First-principles data

Within MACE-MPA-0 (machine-learned potential), ordered Hf₁.₅Zr₀.₅InC [P3m1] is found to have a K0 of 134 GPa.
Mg3ZnY2Si4 [Fmmm] was studied in r2SCAN, where its volume per atom equals 19 A^3/atom.
Within mTASK, Cd2Si2P3As [C2] (on the lattice of Mg2Si2P3As) is found to have a theoretical minimum direct band gap of 2.051 eV.
Au₂SnBi₂ [P2₁/m] was studied in PBEsol, where its K0 equals 68 GPa.
BaTiN2 [P4/nmm] was studied in HSE06, where its elastic constant C33 equals 129.1 GPa, its elastic constant C44 equals 38.80 GPa, its Voigt-Reuss-Hill Poisson ratio ν_VRH equals 0.299, its isotropic aggregate VP equals 5.654 km s⁻¹, its transverse wave speed cT in a polycrystalline solid equals 3.030 km s⁻¹ and its elastic Debye temperature θD equals 401.4 K.
Within HSEsol+SOC, ordered In₀.₂Al₀.₈Sb₀.₂As₀.₈ [R3m] (biaxially strained by -0.5% in the (112̄0) plane) is found to have a theoretical minimum direct band gap of 1.226 eV, an E_strained − E_unstrained of 0.552 meV atom⁻¹ and an average in-plane stress (tensile positive) of -0.724 GPa.
La₃AlO [Pm3̄m] ([110]–[001] shear strain: +1.12%) was studied in PBEsol, where its λe-ph equals 0.304 and its electronic mean free path at T = 300 K equals 8.306 nm.
Ti2W3 [R-3m] (+3% biaxial strain in the (0001) plane) was studied in HSE06, where its average DOS within approximately ±0.2 eV of the Fermi level equals 0.823 states/eV per atom, its E_strained − E_unstrained equals 27.29 meV atom⁻¹ and its average in-plane stress (tensile positive) equals 8.689 GPa.
Within AM05, Al4Se5S [P1] is found to have a formation enthalpy of -0.8 eV per atom.
Within r2SCAN, ordered Mg₀.₅Cd₀.₅Se [P4̄m2] (biaxially strained by +1.5% in the (100) plane) is found to have a theoretical E_gap of 1.8 eV.
Within r2SCAN, ZrTi2Co6Sn3 [Immm] is found to have an average distance between Ti and its 8 nearest neighbours of 2.632 Å.
Sc₄La₃GaO₁₂ [P1̄] was studied in optB88-vdW (remark: doubtful: it includes the strain energy of another functional's geometry), where its formation enthalpy equals -3.4 eV per atom.
Within r2SCAN, Hf₃TaN₄ [Pmm2] (+1.5% [100] uniaxial strain) is found to have an average DOS within approximately ±0.2 eV of the Fermi level of 0.306 states/eV per atom, an E_strained − E_unstrained of 4.003 meV atom⁻¹ and a stress along the uniaxial loading direction (positive for tension) of 7.423 GPa.
ZrFe₅O₃ [P31m] was studied in SevenNet-0 (machine-learned potential), where its volume per atom equals 13 A^3/atom.
Hf₃PtAl₃Si₂ [P6̄2m] was studied in rVV10, where its theoretical E_gap equals 0.0 eV.
Within HSE06+BSE, Li₃ClI₂ [Imm2] is found to have a 589 nm refractive index with excitonic contributions included of 1.951.